Within HSE, cubic Y2O3 in Ia-3, cubic is found to have a theoretical direct band gap of 5.68 eV. In experiments on Y2O3 (Ia-3), the band gap is 5.6 eV (approximate value).

La2GeI2 in R-3m, rhombohedral was studied in HSE, where its theoretical direct band gap equals 0.73 eV.

SrAlSiH in P-3m1, trigonal was studied in HSE06+D3, where its theoretical direct band gap equals 0.69 eV and its D_calc equals 3.27 g/cc.

Within HSE, BaPtCl6 in R-3m, rhombohedral is found to have a theoretical direct band gap of 2.74 eV.

AgMoO2(AsO4) in P-1, triclinic was studied in r²SCAN, where its theoretical direct band gap equals 2.36 eV.

Within HSE, SrRuPbH6 in F-43m, cubic is found to have a theoretical direct band gap of 2.51 eV.

PbNi2I3Cl3 in P3 was studied in HSE, where its theoretical direct band gap equals 2.76 eV.

Within HSE, yellow TlI is found to have a theoretical direct band gap of 2.62 eV. Measurements on it find a band gap of 2.8 eV.